Crystal; Space group; Theory; Result
intermetallic NiZn2Al; P63/mmc, #194; r2SCAN meta-GGA; D(EF) 0.23 per eV per atom
Ba2AlO3F; P4/nmm, #129; r2SCAN meta-GGA; "minimum Al–O interatomic distance 1.81 Å; minimum Ba–O interatomic distance 2.66 Å; minimum Ba–F interatomic distance 2.81 Å"
Sr2MnTaO6; C2/m; r²SCAN+U; volume 13 Å3/atom
Ag2TaBr8 (silver tantalum bromide); P2/m, #10; r²SCAN+rVV10; volume 29 Å3/atom
intermetallic MgCu6Zn6; Immm, #71; r2SCAN meta-GGA; "⟨q_Bader⟩(Mg) 1.61 e; ⟨q_Bader⟩(Cu) -0.29 e; ⟨q_Bader⟩(Zn) 0.02 e"
BaErCuSe3; Cmcm; r²SCAN+rVV10; centroid of the occupied Se 4p PDOS (E_VBM = 0) -2.82 eV
intermetallic YAuZn3; P21/m, #11; r2SCAN meta-GGA; ρ × λ (worst axis) 19.2 ×10⁻¹⁶ Ω m²
Rb5Co2O4; P-1; r2SCAN meta-GGA; "shear modulus 9.5 GPa; Young's modulus of elasticity 25.6 GPa; ν 0.35; density ρ 4.01 g cm⁻³; modulus of hydrostatic compression 27.0 GPa; universal elastic anisotropy (AU) 1.3"